DFT results

the reaction cyclo[C(CH2CH3)(SiH)CHCHCHCH]* → cyclo[C(CH2CH3)(Si)CHCHCHCH]* + H* on Ni/Si-terminated NiSi(010) (axes b < a < c) was studied in rev-vdW-DF2 (remark: not checked against measurements), where its ΔE of reaction with adsorbates at infinite separation equals -0.03 eV.

the elementary step *MoCl5 + *AlH3 → *AlH3Cl + *MoCl4 on the Mo(110) surface was studied in rev-vdW-DF2 (remark: this method puts whole depositions too far uphill; a bond is so stretched that an adsorbate may be little more than its pieces), where its ΔE of reaction with adsorbates at infinite separation equals -0.85 eV.

Within optB88-vdW//rev-vdW-DF2, the reaction HCOOH* → CHOH* + O* on Ru(0001) precovered with 1.9 (EtCp) per nm² (1.59 nm² cell) (remark: not checked against measurements; an adsorbed state may be short-lived) is found to have a ΔE of reaction with adsorbates at infinite separation of -0.42 eV.

the reaction Rh(acac)(CO)2* → Rh(acac)(CO)* + CO* on Al/Rh-terminated RhAl(110) (acac: acetylacetonate) was studied in rev-vdW-DF2 (remark: this method puts whole depositions too far uphill), where its ΔE of reaction with adsorbates at infinite separation equals -0.64 eV.

Within optB88-vdW//r2SCAN+rVV10, the reaction RuCp2 → C10H9Ru* + H* (by C-H scission, on the surface's metal atoms; RuCp2 = bis(cyclopentadienyl)ruthenium) at a full inhibitor layer of acetic acid (bound by AcOH → C2H3O2* + ½ H2; 5.6 per nm²), less one molecule per cell, on pristine (100) surface of TiN (1.78 nm² cell) (remark: not checked against measurements; other bonds change too) is found to have a reaction energy to the adsorbed products, relative to the separated reactants of 0.49 eV.

Within r2SCAN+rVV10//rev-vdW-DF2, cyclo[CH(SiI2)CHCHCHCH]* dissociation to (Cp)* and SiI2* over Si-terminated C49 TiSi2(021) (indexed with a < c < b) (remark: not checked against measurements; an adsorbate has partly split) is found to have a ΔE of reaction with adsorbates at infinite separation of -0.10 eV.

Within optB88-vdW//rev-vdW-DF2, RuH_ads + H_ads -> Ru_ads + H2_ads on RuAl(100) (Al-terminated) (remark: this method puts whole depositions too far uphill) is found to have a ΔE of reaction with adsorbates at infinite separation of 0.58 eV.

Within rev-vdW-DF2//r2SCAN+rVV10, the reaction NMe2* + H* → HNMe2 (ligand's removal by adsorbed hydrogen; following HNMe2 → NMe2* + H*) on bare Rh(111) surface (0.99 nm² cell) (remark: not checked against measurements; its electronic state is in doubt; r2SCAN+rVV10's magnetism here may be an artefact) is found to have a reaction energy ΔEr to the isolated products of 1.27 eV, a reaction energy to the adsorbed products, before desorption of -0.12 eV and a desorption energy of the gaseous product of 1.39 eV.